With GGA-PBEsol, we obtain for CaLaPS (space group R-3m) a compression modulus of 59 GPa.

With r2SCAN meta-GGA, we obtain for the strontium tin sulfide Sr2SnS3 (space group C2/c) a mean atomic volume of 27.0 Å³/atom.